DFT results

Pd6AlSn (space group P4/mmm)
functional: r²SCAN
compression modulus: 173 GPa

C10H18O4S2 (space group P21/c)
functional: HSE
calculated minimum vertical gap between the valence and conduction bands: 5.94 eV
calculated band gap with SOC: 5.91 eV

Sc4SiSeS2 (space group P2/m)
functional: r²SCAN
formation energy from the elements: -1.74 eV atom⁻¹

nickel metaphosphate (space group C2/c)
functional: r2SCAN+U
elastic stiffness constant C11: 180 GPa
elastic stiffness constant C12: 70.3 GPa
elastic stiffness constant C13: 45.1 GPa
elastic stiffness constant C22: 156 GPa
elastic stiffness constant C23: 52.7 GPa
elastic stiffness constant C33: 238 GPa